Computed values

L12 Pd3Sn in Pm-3m, Au substituting for Sn, 12.5% Au; r2SCAN; unit cell dimension a 3.997 angstrom; average distance from the impurity site to the 12 nearest atoms 2.845 angstrom; volumetric strain based on volume per atom -0.272 %